Calculated properties

crystal; symmetry; case; method; remark; result; observed
GaAlAsSb; Pm; Ge substituting for Ga (site 2 of 2), 25% Ge; PBEsol+D3(BJ); -; calculated energy gap between occupied and unoccupied states 0.000 eV; -
NbTa; -; slab model of the (010) surface, ~14 Å slab cut parallel to the {110} planes of the cubic parent structure; GGA-PBE; -; density of electronic states g(E) within roughly 0.2 eV on either side of the Fermi level 1.289 states/eV per atom; -
GaInAs₂; Pmn2₁; (100) slab, 8.3-Å-thick slab; r²SCAN; -; CBM depth below vacuum 3.77 eV; -
marcasite FeTe₂; -; -; GGA-PBEsol; -; density of electronic states g(E) within roughly 0.4 eV on either side of the Fermi level 0.335 states/eV per atom; -
Pb₂SeTe; P1̄; (001) slab, 21.8-Å-thick slab; PET-OMat-S (machine-learned potential); -; E_surf 0.27 J m-2; -
CdO; Fm-3m; P substituting for O, 1 in 16; GGA-PBEsol; doubtful: the moment doesn't fit the electron count, so bands are partly filled on this k-mesh; calculated energy gap between occupied and unoccupied states 0.000 eV; -
SnZn₂GeO₆; R3; neutral missing Ge atom (v_{Ge}), supercell of 40 atoms; GGA-PBEsol; -; "total spin moment per cell 4.001 μ_B; maximum atom-resolved spin moment 0.304 μ_B"; -
CaCl₂; Fm3̄m; (111) slab, 15.3-Å-thick slab; PW91; -; E_vac − E_VBM 7.39 eV; -
AlIn₂ScN₄; -; slab model of the (010) surface, film thickness ~8 Å, plane indexed on the ordered lattice, As replacing the outermost N atoms; HSEsol; -; CBM depth below vacuum 4.23 eV; -
ε-In₂S₃; -; (0001) slab, 8.8-Å-thick slab; HSE06+D3(BJ); -; calculated energy gap 2.74 eV; bulk In2S3 (I41/amd): band gap 2.1 eV
Zr₂CS MAX phase; P6₃/mmc; neutral missing S atom (v_{S}), supercell of 32 atoms; r²SCAN; doubtful; density of electronic states g(E) within roughly 0.4 eV on either side of the Fermi level 0.254 states/eV per atom; -
Ga₂SrH₂; P3̄m1; Ta atom occupying a Sr lattice site (Ta_{Sr}), sublattice concentration 1/8; MACE-MPA-0 (machine-learned potential); -; energy of substitution 4.67 eV; -
anatase (TiO₂); -; -; GGA-PBE; -; calculated energy gap 2.16 eV; band gap 3.23 eV (anatase)
2H-MoTe2; P63/mmc; neutral H interstitial, 24-atom cell, Te-rich; SevenNet-0 (machine-learned potential); doubtful: it includes the strain energy of another functional's geometry; ΔE_f 0.47 eV; -
NiPdCoMn; Pmm2; (110) slab, 6.3-Å-thick slab; GGA-PBEsol; -; vacuum work function 4.87 eV; -
tetragonal WSi₂; I4/mmm; (101) slab, 9.0-Å-thick slab; DFT-LDA; doubtful: it includes the strain energy of another functional's geometry; E_surf 2.49 J m-2; -
Cu3Au-type PtCu₃; -; (111) slab, 6.5-Å-thick slab; GGA-PBE; -; vacuum work function 5.08 eV; -
SrB₆; Pm3̄m; La atom occupying a Sr lattice site (La_{Sr}), sublattice concentration 1/8; PBEsol+D3; doubtful: it includes the strain energy of another functional's geometry; energy of substitution -0.66 eV; -
MnS; R-3m; neutral S vacancy, 28-atom cell, Mn-rich; GGA-PBE; -; ΔE_f 1.90 eV; -
TiBr₃; -; Pb atom occupying a Ti lattice site (Pb_{Ti}) in a sheet, sublattice concentration 1/8; revPBE; -; "calculated largest gap near E_F 1.152 eV; calculated energy gap between occupied and unoccupied states 0.000 eV"; -
AlGaAs₂; Cm; neutral missing As atom (v_{As}) (site 6 of 8), 32 atoms per supercell, pure elements as reference; PBE+D3(BJ); doubtful: it includes the strain energy of another functional's geometry; ΔE_f 3.46 eV; -
MoW₃S₆Se₂; Cm; ultrathin sheet, 2-layer stack; PBE+D3(BJ); -; electron band mass 0.55 m₀; -
Sn2S3Se; C2/m; sheet, 2 layers; r2SCAN+D3(BJ); -; "average distance from each atom to its closest neighbor 2.584 Å; out-of-plane distance between the outermost atoms 9.369 Å; average interlayer spacing 6.074 Å"; -
beta-MoB₂; -; (112̄0) slab, 6.0-Å-thick slab; GGA-PBE; -; E_surf 2.98 J m-2; -
AgTiGe; -; (10-10) film, about 12 Å thick (on the ordered crystal's own axes); WC; -; "density of electronic states g(E) within roughly 0.2 eV on either side of the Fermi level 0.789 states/eV per atom; spin polarisation in the vicinity of the Fermi level -7.53 %; maximum atom-resolved spin moment 0.906 μ_B"; -
InAlGa₂Li₄O₈; C2; -; SevenNet-l3i5 (machine-learned potential); -; formation energy from the elements -2.10 eV/atom; -
tetragonal InAgSe₂; -; (110) slab, 4.4-Å-thick slab; HSE; -; CBM depth below vacuum 3.78 eV; -
In₂CS; P3m1; biaxially strained by +1% in the ordered crystal's own (0001) plane; GGA-PBEsol; -; "lattice constant a 3.828 Å; unit-cell parameter c 6.590 Å"; -
Al3Ga3As4Sb2; Cm; -; r2SCAN+D3(BJ); -; electron band mass 0.10 m₀; -
TiHfSi₂; P2₁/m; -; GGA-PBE; -; cell volume per atom 16.1 A^3/atom; -
LaCl₃; -; slab model of the (0001) surface, with a thickness of about 9 Å; rev-vdW-DF2; -; E_vac − E_VBM 7.31 eV; -
Ni₂SrGe₂; I4/mmm; (100) slab, 8.3-Å-thick slab; GGA-PBE; doubtful: it includes the strain energy of another functional's geometry; E_surf 0.96 J m-2; -